Calculated properties

## amorphous Ru72B28 with one Ru atom replaced by Be, mean over sites
r2SCAN meta-GGA results
remark: not checked against measurements; a learned potential made the glass; sites were chosen for an easy hop of the host's atom
binding energy to a neighbouring Ru vacancy (positive if they attract): -0.18 eV
barrier to hop into a neighbouring Ru vacancy: 0.50 eV

## Mg on Ru's site in amorphous Ru50Zr50, mean over sites
PBEsol on r²SCAN geometries results
remark: not checked against measurements; a learned potential made the glass; some hops differ from the host atom's; sites were chosen for an easy hop of the host's atom
binding energy to a neighbouring Ru vacancy (positive if they attract): -0.13 eV

## amorphous Ru50Ti50 with one Ru atom replaced by Zn, mean over sites
r2SCAN meta-GGA results
remark: not checked against measurements; a learned potential made the glass; sites were chosen for an easy hop of the host's atom
binding energy to a neighbouring Ru vacancy (positive if they attract): -0.14 eV
barrier to hop into a neighbouring Ru vacancy: 0.44 eV

## amorphous Ru50Ta50 with one Ru atom replaced by Nb, mean over sites
RPBE on r²SCAN geometries results
remark: not checked against measurements; a learned potential made the glass; only 1 site gave a value; sites were chosen for an easy hop of the host's atom
binding energy to a neighbouring Ru vacancy (positive if they attract): -0.04 eV

## amorphous Ru37Ta37N26 with one Ru atom replaced by Na, mean over sites
PBEsol on r²SCAN geometries results
remark: not checked against measurements; a learned potential made the glass; only 1 site gave a value; sites were chosen for an easy hop of the host's atom
binding energy to a neighbouring Ru vacancy (positive if they attract): 0.33 eV

## amorphous Ru70Ta30 with one Ru atom replaced by Zr, mean over sites
RPBE on r²SCAN geometries results
remark: not checked against measurements; a learned potential made the glass; some hops differ from the host atom's; only 2 sites gave a value; sites were chosen for an easy hop of the host's atom
binding energy to a neighbouring Ru vacancy (positive if they attract): 0.91 eV